Calculated properties

Formula & System & Functional & Remark & Result \\
\hline
monoclinic hafnium oxide & defect pair of an interstitial fluorine atom and substitutional fluorine on the oxygen site (F$_\text{i}$–F$_\text{O}$), charge +1, spin 1/2, on the O site with 3 Hf at a mean 2.08 Å, about C1 symmetry, nucleus: O with 3 Hf at 2.07 to 2.16 Å and 1 O at 2.22 Å, 2.22 Å from the atom with the most spin & r2SCAN on HSE06 geometries & a lower, rearranged state exists & ¹⁷O C$_Q$ -3.35 MHz; integrated spin magnetization in the atom's Voronoi volume 0.230 electrons \\
regular As-As bond with added H near the interface of Al2O3 on As-terminated In0.5Ga0.5As(001) & 1.2 Å beneath the top (001) surface of In$_{0.5}$Ga$_{0.5}$As, As-terminated, in contact with Al$_2$O$_3$, interface 1 & HSE06 hybrid DFT & one site in one model; includes a wider rearrangement of the stack; not checked against measurements & passivation reaction energy E$_r$ (products minus reactants) using H$_2$ molecules as the reference, with the Fermi level halfway between the In$_{0.5}$Ga$_{0.5}$As band edges -0.36 eV \\
cleavage of the Ge–Ge bond in GeH$_2$F-GeH$_3$ (Ge cluster model) by HF in aqueous solution & 3 extra explicit H2O, [etchant] = 1 M, associative pathway & PBE0-D3(BJ)/SMD//B3LYP-D4 & this method missed its lab check; ωB97M-V's barriers for Ge and SiGe are far above those from measured etch rates & ΔG‡ at 25 °C (maximum rise in G from the reactants or any prior minimum) 139.2 kJ/mol; log10 of the Eyring rate constant per bond (s⁻¹) at 25 °C and 1 M etchant -11.6 \\
clean Si(001)-2×1 & band of the umbrella of CH3 bonded to Si (one mode per cell) at the reacting site after the step SiH3CH3(g) → SiH2CH3* + H* (at the two atoms of one dimer (bare Si and bare Ge)), 2.4 nm² cell & r2SCAN+rVV10 & the product may have lower forms & vibrational frequency in the harmonic approximation 1264 cm⁻¹; harmonic wavenumber after deuteration (H → D) 993 cm⁻¹ \\
H at a subsurface interstitial site of Al-terminated RuAl(100) & least strongly bound atom of the H adlayer (9.8 nm⁻², 7 per cell), lowest-energy site at a depth of up to 2.15 Å, other adatoms remaining on the surface & BEEF-vdW on rescaled rev-vdW-DF2 geometries & the same calculation in rev-vdW-DF2 missed its lab check on pure metals & energy referenced to hydrogen adsorbed on the surface 0.85 eV \\
atomic Br adsorbed on bare anatase TiO2(101) & coverage of 0.86 × 10¹⁴ cm⁻² & r2SCAN+rVV10 & not checked against measurements & adsorption energy, negative when adsorption is favourable -0.57 eV; binding energy relative to ½ Br$_2$ (negative = more stable than ½ Br$_2$) 0.60 eV \\
an extra Mg atom in densified amorphous SiO2 & charge +2, mean over cells & r2SCAN meta-GGA & not checked against measurements; the glass is a bond-switching model & migration barrier over 10 Å from the lowest-energy site 1.28 eV \\
isolated neutral Al–Cl atom pair & in the lowest electronic state located & scalar-relativistic r2SCAN & - & HOMO eigenvalue at an interatomic distance of 0.9 Å -3.65 eV; HOMO eigenvalue at an interatomic distance of 1 Å -3.83 eV; HOMO eigenvalue at an interatomic distance of 1.1 Å -4.16 eV; HOMO eigenvalue at an interatomic distance of 1.2 Å -4.46 eV; HOMO eigenvalue at an interatomic distance of 1.3 Å -4.68 eV; HOMO eigenvalue at an interatomic distance of 1.4 Å -4.85 eV \\
reaction SiCl$_2$N(CH$_3$)$_2$(a) → SiClN(CH$_3$)$_2$(a) + Cl(a) on PtSi(011), Si termination, b < a < c axis convention & - & rev-vdW-DF2 & this method missed its lab check & E$_a$ from the adsorbed reactant 0.53 eV \\
reaction of [Co(H$_2$O)$_6$]²⁺ with C$_6$H$_4$O$_2$²⁻ in water to give [Co(C$_6$H$_4$O$_2$)(H$_2$O)$_4$] and 2 H$_2$O & ligand, in any protonation state: catecholate & PBE0-D3(BJ)/SMD//B3LYP-D4 with 12 explicit outer waters & the same calculation in ωB97M-V/SMD missed its lab check; the method's mean absolute error on like measurements is 2.2 log units & log10 K$_{assoc}$ at T = 25 °C 16.1 \\
interstitial hydrogen in amorphous gallium zinc oxide (Ga:Zn = 1:5) & q = +1, hydroxyl site: O coordinated by Zn (2.01 Å), Zn (2.06 Å), Zn (2.10 Å), next O 2.56 Å away from H & r2SCAN meta-GGA & a learned potential made the glass; this method's wavenumbers just missed their lab check & harmonic wavenumber of the O–H stretching mode 3705 cm⁻¹; O–H bond length 0.968 Å; H Bader charge 0.60 e \\
an isolated pair of neutral Br and Re atoms & lowest electronic state found, the interaction energy over the bare nuclei's repulsion & scalar-relativistic r2SCAN & not checked against measurements; lacks spin-orbit coupling, which matters here & screening function of the repulsive pair potential at 1.8 Å 0.000120; screening function of the repulsive pair potential at 2 Å -7.52e-05; screening function of the repulsive pair potential at 2.2 Å -0.000157 \\